DFT results

elementary step SiH4* → SiH3* + H* on N(CH3)2-covered Mo(110) with 4.5 preadsorbed N(CH3)2 per nm², 1.12 nm² of surface per periodic cell / harmonic transition-state theory on RPBE//rev-vdW-DF2 (remark: the layer rearranges into a higher form than its reference, and a lower one may exist) / 300 °C reverse rate constant per site at unit coverages, log10(k/s⁻¹) 3.6 / log10 of the reactive sticking probability at 300 °C, assuming no blocking by the layer -3.2